Calculated properties

KCd4P3 (R-3m), temperature: 300 / PET-OMAD, anharmonic (SCPH) (on a structure that the potential relaxed and DFT didn't) / lowest static mode wavenumber in the superlattice at 300 K from SCPH using a machine-learned force field -6 cm-1 / static ω of the softest cell-doubling phonon (T = 300 K, SCPH, ML potential) 23 cm-1 / lowest static optical phonon frequency at Γ, if that mode is polar (SCPH, ML potential, 300 K) 39 cm-1 / lattice anharmonicity σ from SCPH calculations at 300 K with a machine-learned force field 0.34 / MLIP-based SCPH lattice vibrational free energy at 300 K -44.4 meV atom⁻¹ / temperature above which the structure is dynamically stable by SCPH with a machine-learning interatomic potential 400 K
delafossite AgInO2 (R-3m, No. 166), temperature: 300 / PET-MAD, anharmonic (SCPH), on a structure that the potential relaxed and DFT didn't / lowest static mode wavenumber in the superlattice at 300 K from SCPH using a machine-learned force field 21 cm-1 / static ω of the softest cell-doubling phonon (T = 300 K, SCPH, ML potential) 21 cm-1 / lowest static optical phonon frequency at Γ, if that mode is polar (SCPH, ML potential, 300 K) 72 cm-1 / lattice anharmonicity σ from SCPH calculations at 300 K with a machine-learned force field 0.24 / MLIP-based SCPH lattice vibrational free energy at 300 K 9.7 meV atom⁻¹ / temperature above which the structure is dynamically stable by SCPH with a machine-learning interatomic potential 0.0 K
tetragonal LaZn2Ga2 (I4/mmm, No. 139), temperature: 300 / PET-MAD, anharmonic (SCPH), on a structure that the potential relaxed and DFT didn't / lowest static mode wavenumber in the superlattice at 300 K from SCPH using a machine-learned force field 39 cm-1 / static ω of the softest cell-doubling phonon (T = 300 K, SCPH, ML potential) 46 cm-1 / degree of anharmonicity at 300 K with zero-point vibrations included (SCPH, ML potential) 0.27 / MLIP-based SCPH lattice vibrational free energy at 300 K -45.0 meV atom⁻¹ / temperature above which the structure is dynamically stable by SCPH with a machine-learning interatomic potential 0.0 K / σ^A (300 K, SCPH, MLIP, no zero-point motion) 0.27
orthorhombic ZrGe (Cmcm, No. 63), temperature: 300 / PET-OMAD, anharmonic (SCPH), on a structure that the potential relaxed and DFT didn't / lowest static mode wavenumber in the superlattice at 300 K from SCPH using a machine-learned force field 62 cm-1 / static ω of the softest cell-doubling phonon (T = 300 K, SCPH, ML potential) 67 cm-1 / degree of anharmonicity at 300 K with zero-point vibrations included (SCPH, ML potential) 0.16 / MLIP-based SCPH lattice vibrational free energy at 300 K -15.9 meV atom⁻¹ / temperature above which the structure is dynamically stable by SCPH with a machine-learning interatomic potential 0.0 K
rhombohedral HgNiF6 (R-3m, No. 166), temperature: 300 / PET-OMat, anharmonic (SCPH) (on a structure that the potential relaxed and DFT didn't) / lowest static mode wavenumber in the superlattice at 300 K from SCPH using a machine-learned force field -32 cm-1 / static ω of the softest cell-doubling phonon (T = 300 K, SCPH, ML potential) -16 cm-1 / lattice anharmonicity σ from SCPH calculations at 300 K with a machine-learned force field 1.4
Ba4N2IF (R-3m), temperature: 300 / PET-OMAD, anharmonic (SCPH) (on a structure that the potential relaxed and DFT didn't) / lowest static mode wavenumber in the superlattice at 300 K from SCPH using a machine-learned force field 16 cm-1 / static ω of the softest cell-doubling phonon (T = 300 K, SCPH, ML potential) 16 cm-1 / lattice anharmonicity σ from SCPH calculations at 300 K with a machine-learned force field 0.40 / MLIP-based SCPH lattice vibrational free energy at 300 K -51.1 meV atom⁻¹ / temperature above which the structure is dynamically stable by SCPH with a machine-learning interatomic potential 0.0 K
cubic K2SnSeO6 (Fm-3m, No. 225), temperature: 300 / PET-OMat, anharmonic (SCPH), on a structure that the potential relaxed and DFT didn't / lowest static mode wavenumber in the superlattice at 300 K from SCPH using a machine-learned force field 74 cm-1 / static ω of the softest cell-doubling phonon (T = 300 K, SCPH, ML potential) 87 cm-1 / lattice anharmonicity σ from SCPH calculations at 300 K with a machine-learned force field 0.37 / MLIP-based SCPH lattice vibrational free energy at 300 K 11.6 meV atom⁻¹ / temperature above which the structure is dynamically stable by SCPH with a machine-learning interatomic potential 0.0 K
tetragonal NaAlSe2 (I4/mcm, No. 140), temperature: 300 / PET-MAD, anharmonic (SCPH), on a structure that the potential relaxed and DFT didn't / lowest static mode wavenumber in the superlattice at 300 K from SCPH using a machine-learned force field 33 cm-1 / static ω of the softest cell-doubling phonon (T = 300 K, SCPH, ML potential) 38 cm-1 / lattice anharmonicity σ from SCPH calculations at 300 K with a machine-learned force field 0.23 / MLIP-based SCPH lattice vibrational free energy at 300 K -26.9 meV atom⁻¹ / temperature above which the structure is dynamically stable by SCPH with a machine-learning interatomic potential 0.0 K